Q: What does DFT-r2SCAN give for LuPd3 (space group Pm-3m)?
A: The mean atoms-in-molecules (AIM) charge on Lu is 1.69 e and the mean atoms-in-molecules (AIM) charge on Pd is -0.56 e.

Q: What does r²SCAN+U give for monoclinic Mn₅VO₈ (space group C2/m, no. 12)?
A: The mean atoms-in-molecules (AIM) charge on Mn is 1.59 e, the mean atoms-in-molecules (AIM) charge on V is 2.27 e and the mean atoms-in-molecules (AIM) charge on O is -1.28 e.

Task: estimate the DFT-r2SCAN result for BiVO4 (space group Pbcn).
Answer: mean atoms-in-molecules (AIM) charge on Bi 2.12 e, mean atoms-in-molecules (AIM) charge on V 2.26 e and mean atoms-in-molecules (AIM) charge on O -1.09 e

Q: What does DFT-r2SCAN give for Y2CuAl3 (space group Cm)?
A: The mean atoms-in-molecules (AIM) charge on Y is 1.53 e, the mean atoms-in-molecules (AIM) charge on Cu is -1.64 e and the mean atoms-in-molecules (AIM) charge on Al is -0.47 e.

Task: estimate the DFT-r2SCAN result for hexagonal Ti₄InC₂Sb (space group P6̄m2, no. 187).
Answer: mean atoms-in-molecules (AIM) charge on Ti 1.49 e, mean atoms-in-molecules (AIM) charge on In -0.83 e, mean atoms-in-molecules (AIM) charge on C -2.12 e and mean atoms-in-molecules (AIM) charge on Sb -0.90 e

Q: What does r²SCAN+rVV10 give for C24H12Cl4FeO10S8 (space group C2/m)?
A: The mean atoms-in-molecules (AIM) charge on Fe is 1.82 e, the mean atoms-in-molecules (AIM) charge on H is 0.35 e, the mean atoms-in-molecules (AIM) charge on C is 0.19 e, the mean atoms-in-molecules (AIM) charge on O is -1.22 e, the mean atoms-in-molecules (AIM) charge on S is 0.34 e and the mean atoms-in-molecules (AIM) charge on Cl is -0.25 e.

Q: What does DFT-r2SCAN give for orthorhombic Mn₂Ru₃Al (space group Cmmm, no. 65)?
A: The mean atoms-in-molecules (AIM) charge on Mn is 0.71 e, the mean atoms-in-molecules (AIM) charge on Ru is -1.14 e and the mean atoms-in-molecules (AIM) charge on Al is 2.00 e.

Task: estimate the DFT-r2SCAN result for triclinic InAl₂B₂₈ (space group P1, no. 1).
Answer: mean atoms-in-molecules (AIM) charge on In 1.21 e, mean atoms-in-molecules (AIM) charge on Al 2.39 e and mean atoms-in-molecules (AIM) charge on B -0.21 e

Q: What does DFT-r2SCAN give for Zr4InGeC2 (space group P-6m2)?
A: The mean atoms-in-molecules (AIM) charge on Zr is 1.64 e, the mean atoms-in-molecules (AIM) charge on In is -0.96 e, the mean atoms-in-molecules (AIM) charge on Ge is -1.16 e and the mean atoms-in-molecules (AIM) charge on C is -2.21 e.

Q: What does r²SCAN+rVV10 give for monoclinic Fr₂Rb₂CuO₂ (space group C2/m, no. 12)?
A: The mean atoms-in-molecules (AIM) charge on Fr is 0.43 e, the mean atoms-in-molecules (AIM) charge on Rb is 0.73 e, the mean atoms-in-molecules (AIM) charge on Cu is 0.34 e and the mean atoms-in-molecules (AIM) charge on O is -1.34 e.

Task: estimate the DFT-r2SCAN result for hexagonal ScCoGe (space group P6̄2m, no. 189).
Answer: mean atoms-in-molecules (AIM) charge on Sc 1.55 e, mean atoms-in-molecules (AIM) charge on Co -0.30 e and mean atoms-in-molecules (AIM) charge on Ge -1.25 e

Task: estimate the DFT-r2SCAN result for orthorhombic Mn₄Pd₅In (space group Pmmm, no. 47).
Answer: mean atoms-in-molecules (AIM) charge on Mn 0.79 e, mean atoms-in-molecules (AIM) charge on Pd -0.74 e and mean atoms-in-molecules (AIM) charge on In 0.55 e

Task: estimate the DFT-r2SCAN result for monoclinic Fe₂Ni₃Pd₂ (space group C2/m, no. 12).
Answer: mean atoms-in-molecules (AIM) charge on Fe 0.55 e, mean atoms-in-molecules (AIM) charge on Ni 0.00 e and mean atoms-in-molecules (AIM) charge on Pd -0.55 e

Task: estimate the DFT-r2SCAN result for triclinic BaAgF₅ (space group P1̄, no. 2).
Answer: mean atoms-in-molecules (AIM) charge on Ag 1.53 e, mean atoms-in-molecules (AIM) charge on Ba 1.76 e and mean atoms-in-molecules (AIM) charge on F -0.66 e

Task: estimate the DFT-r2SCAN result for NaLaTc2O8 (space group I-4).
Answer: mean atoms-in-molecules (AIM) charge on Na 0.91 e, mean atoms-in-molecules (AIM) charge on La 2.28 e, mean atoms-in-molecules (AIM) charge on Tc 2.44 e and mean atoms-in-molecules (AIM) charge on O -1.01 e

Q: What does r²SCAN+rVV10 give for Sn5GeTe7 (space group C2/m)?
A: The mean atoms-in-molecules (AIM) charge on Sn is 0.69 e, the mean atoms-in-molecules (AIM) charge on Ge is 0.44 e and the mean atoms-in-molecules (AIM) charge on Te is -0.56 e.

Q: What does DFT-r2SCAN give for orthorhombic Sc₆Ru₅Pd (space group Immm, no. 71)?
A: The mean atoms-in-molecules (AIM) charge on Sc is 1.50 e, the mean atoms-in-molecules (AIM) charge on Ru is -1.52 e and the mean atoms-in-molecules (AIM) charge on Pd is -1.38 e.

Q: What does DFT-r2SCAN give for hexagonal Y₃Mg₃ZnAl₂ (space group P6̄2m, no. 189)?
A: The mean atoms-in-molecules (AIM) charge on Y is 1.46 e, the mean atoms-in-molecules (AIM) charge on Mg is 1.30 e, the mean atoms-in-molecules (AIM) charge on Zn is -2.96 e and the mean atoms-in-molecules (AIM) charge on Al is -2.65 e.

Q: What does DFT-r2SCAN give for orthorhombic BaAuSF (space group Cmme, no. 67)?
A: The mean atoms-in-molecules (AIM) charge on Ba is 1.62 e, the mean atoms-in-molecules (AIM) charge on Au is 0.05 e, the mean atoms-in-molecules (AIM) charge on S is -0.81 e and the mean atoms-in-molecules (AIM) charge on F is -0.86 e.

Q: What does DFT-r2SCAN give for YIn2Sn (space group P4/mmm)?
A: The mean atoms-in-molecules (AIM) charge on Y is 1.51 e, the mean atoms-in-molecules (AIM) charge on In is -0.38 e and the mean atoms-in-molecules (AIM) charge on Sn is -0.76 e.

Q: What does DFT-r2SCAN give for orthorhombic BaYNi₁₀ (space group Pmmm, no. 47)?
A: The mean atoms-in-molecules (AIM) charge on Ba is 1.09 e, the mean atoms-in-molecules (AIM) charge on Y is 1.75 e and the mean atoms-in-molecules (AIM) charge on Ni is -0.28 e.

Task: estimate the DFT-r2SCAN result for hexagonal YRh₃Si₂ (space group P6/mmm, no. 191).
Answer: mean atoms-in-molecules (AIM) charge on Y 1.84 e, mean atoms-in-molecules (AIM) charge on Rh -1.00 e and mean atoms-in-molecules (AIM) charge on Si 0.58 e

Q: What does DFT-r2SCAN give for ScPtZn4 (space group P6/mmm)?
A: The mean atoms-in-molecules (AIM) charge on Sc is 1.56 e, the mean atoms-in-molecules (AIM) charge on Pt is -1.30 e and the mean atoms-in-molecules (AIM) charge on Zn is -0.07 e.

Q: What does DFT-r2SCAN give for tetragonal MnZn₂Ga (space group P4/mmm, no. 123)?
A: The mean atoms-in-molecules (AIM) charge on Mn is 0.43 e, the mean atoms-in-molecules (AIM) charge on Zn is -0.08 e and the mean atoms-in-molecules (AIM) charge on Ga is -0.27 e.

Task: estimate the r²SCAN+rVV10 result for LaCuBi2 (space group P4/nmm).
Answer: mean atoms-in-molecules (AIM) charge on La 1.46 e, mean atoms-in-molecules (AIM) charge on Cu -0.18 e and mean atoms-in-molecules (AIM) charge on Bi -0.64 e

Task: estimate the r²SCAN+U result for monoclinic CaV₃O(PO₄)₃ (space group P2₁, no. 4).
Answer: mean atoms-in-molecules (AIM) charge on Ca 1.69 e, mean atoms-in-molecules (AIM) charge on V 2.03 e, mean atoms-in-molecules (AIM) charge on P 3.89 e and mean atoms-in-molecules (AIM) charge on O -1.49 e

Task: estimate the DFT-r2SCAN result for cubic Ca₃Co₄Ge₄ (space group I4̄3m, no. 217).
Answer: mean atoms-in-molecules (AIM) charge on Ca 1.36 e, mean atoms-in-molecules (AIM) charge on Co -0.32 e and mean atoms-in-molecules (AIM) charge on Ge -0.70 e

Task: estimate the DFT-r2SCAN result for tetragonal Ca₂MgAg₃Ga₄ (space group P4̄m2, no. 115).
Answer: mean atoms-in-molecules (AIM) charge on Ca 1.41 e, mean atoms-in-molecules (AIM) charge on Mg 1.48 e, mean atoms-in-molecules (AIM) charge on Ag -0.86 e and mean atoms-in-molecules (AIM) charge on Ga -0.43 e

Task: estimate the DFT-r2SCAN result for rhombohedral Sc₂SbSe (space group R3̄m, no. 166).
Answer: mean atoms-in-molecules (AIM) charge on Sc 1.59 e, mean atoms-in-molecules (AIM) charge on Sb -1.64 e and mean atoms-in-molecules (AIM) charge on Se -1.53 e

Task: estimate the DFT-r2SCAN result for orthorhombic HfRhPdPt (space group Pmmm, no. 47).
Answer: mean atoms-in-molecules (AIM) charge on Hf 1.87 e, mean atoms-in-molecules (AIM) charge on Rh -0.50 e, mean atoms-in-molecules (AIM) charge on Pd -0.45 e and mean atoms-in-molecules (AIM) charge on Pt -0.92 e

Q: What does DFT-r2SCAN give for orthorhombic Pb₅ZrTi₄O₁₅ (space group Cmm2, no. 35)?
A: The mean atoms-in-molecules (AIM) charge on Pb is 1.42 e, the mean atoms-in-molecules (AIM) charge on Zr is 2.63 e, the mean atoms-in-molecules (AIM) charge on Ti is 2.29 e and the mean atoms-in-molecules (AIM) charge on O is -1.26 e.

Q: What does DFT-r2SCAN give for orthorhombic Sr₂PtO₃ (space group Immm, no. 71)?
A: The mean atoms-in-molecules (AIM) charge on Sr is 1.57 e, the mean atoms-in-molecules (AIM) charge on Pt is 0.71 e and the mean atoms-in-molecules (AIM) charge on O is -1.28 e.